Computed values

| crystal | system | method | ⁶⁹Ga quadrupole coupling constant [MHz] | Voronoi spin population of the atom [electrons] |
|---|---|---|---|---|
| monoclinic Ga2O3 | Sn_Ga-Ca_Ga complex, charge +1, spin 1/2, on the Ga site with 6 O at a mean 2.00 Å and the Ga site with 6 O at a mean 2.00 Å, about C1 symmetry, nucleus: Ga with 6 O at 1.94 to 2.08 Å, 4.38 Å from the atom with the most spin | DD-PBE0 on HSE06 geometries | 11.4 | 0.000 |
| GaN | Sc_Ga-Mn_Ga complex, charge 0, spin 2, about Cs symmetry, nucleus: Ga with 4 N at 1.92 to 1.95 Å, 3.22 Å from the atom with the most spin, mean of 2 alike | PBEsol on HSE06 geometries | 2.67 | 0.016 |